r2SCAN gives the Ti-Fe-Ni compound Ti5Fe4Ni (P4/mmm) a C33 of 301.3 GPa, a C44 of 82.25 GPa, a polycrystalline Poisson's ratio ν (Hill average) of 0.303, an aggregate compressional wave velocity VP of 6.876 km/s, an isotropic aggregate VS of 3.658 km/s and a Debye temperature from elastic wave velocities of 520.2 K.

r2SCAN gives calcium iridium gallium silicide (Ca2Ir4GaSi3) (P-4m2) a C33 of 232.0 GPa, a C44 of 53.64 GPa, a polycrystalline Poisson's ratio ν (Hill average) of 0.341, an aggregate compressional wave velocity VP of 4.942 km/s, an isotropic aggregate VS of 2.428 km/s and a Debye temperature from elastic wave velocities of 315.8 K.

PBEsol gives Al3B3Sb4As2 (P3m1) a C33 of 177.4 GPa, a C44 of 29.17 GPa, a polycrystalline Poisson's ratio ν (Hill average) of 0.276, a calculated Vickers hardness (empirical relation) of 5.769 GPa, an aggregate compressional wave velocity VP of 5.049 km/s and an isotropic aggregate VS of 2.810 km/s.

r2SCAN gives the La-Pd-Al compound LaPdAl5 (P4/mmm) a C33 of 187.3 GPa, a C44 of 50.70 GPa, a polycrystalline Poisson's ratio ν (Hill average) of 0.219, an aggregate compressional wave velocity VP of 5.935 km/s, an isotropic aggregate VS of 3.560 km/s and a Debye temperature from elastic wave velocities of 435.2 K.

HSE06 gives Hf2Cu2GeSiSb2 (P-4m2) a C33 of 127.0 GPa, a C44 of 63.40 GPa, a polycrystalline Poisson's ratio ν (Hill average) of 0.268, an aggregate compressional wave velocity VP of 4.465 km/s, an isotropic aggregate VS of 2.515 km/s and a Debye temperature from elastic wave velocities of 315.8 K.

PBEsol gives ordered In0.5Al0.5Se (R-3m) a C33 of 89.88 GPa, a C44 of 19.27 GPa, a polycrystalline Poisson's ratio ν (Hill average) of 0.305, an aggregate compressional wave velocity VP of 3.945 km/s, an isotropic aggregate VS of 2.090 km/s and a Debye temperature from elastic wave velocities of 245.2 K.

r2SCAN+rVV10 gives SnGeS3 (P-31m) a C33 of 36.82 GPa, a C44 of 8.29 GPa and a polycrystalline Poisson's ratio ν (Hill average) of 0.288.

optPBE-vdW predicts that SrLiP (P63/mmc) (on the lattice of SrLiAs) has a C33 of 59.56 GPa, a C44 of 30.69 GPa, a polycrystalline Poisson's ratio ν (Hill average) of 0.148, an aggregate compressional wave velocity VP of 5.059 km/s, an isotropic aggregate VS of 3.253 km/s and a Debye temperature from elastic wave velocities of 368.1 K.

PBEsol gives the W-Ta-Ti compound WTa5Ti2 (P-4m2) a C33 of 293.4 GPa, a C44 of 47.33 GPa, a polycrystalline Poisson's ratio ν (Hill average) of 0.368, an aggregate compressional wave velocity VP of 4.410 km/s, an isotropic aggregate VS of 2.017 km/s and a Debye temperature from elastic wave velocities of 261.7 K.

PBEsol gives Mg2Hg2SSe3 (P3m1) a C33 of 78.24 GPa, a C44 of 11.87 GPa, a polycrystalline Poisson's ratio ν (Hill average) of 0.373, an aggregate compressional wave velocity VP of 3.539 km/s, an isotropic aggregate VS of 1.591 km/s and a Debye temperature from elastic wave velocities of 178.9 K.

HSE06 gives the Ba-Rh-Pb compound BaRhPb3 (I4mm) a C33 of 87.08 GPa, a C44 of 18.33 GPa, a polycrystalline Poisson's ratio ν (Hill average) of 0.316, an aggregate compressional wave velocity VP of 2.987 km/s, an isotropic aggregate VS of 1.550 km/s and a Debye temperature from elastic wave velocities of 168.2 K.

PBEsol predicts that WPt3 (R-3m) has a C33 of 508.6 GPa, a C44 of 80.85 GPa, a polycrystalline Poisson's ratio ν (Hill average) of 0.370, an aggregate compressional wave velocity VP of 4.372 km/s, an isotropic aggregate VS of 1.984 km/s and a Debye temperature from elastic wave velocities of 269.3 K.